DFT results

Task: estimate the HISS result for V_O with added N near the a-La₂O₃/a-SiO₂ interface (in the amorphous La₂O₃, 1.8 Å away from interface 1) (remark: one site in one model; the passivant doesn't stay bonded at the defect; the defect moves or rebonds away from this site; includes a wider rearrangement of the stack; an unsure charge correction; its depth differs with its charge; the same calculation in HSE06 missed its lab check).
Answer: E(+5/+4) − EV, with EV of amorphous La₂O₃ 2.50 eV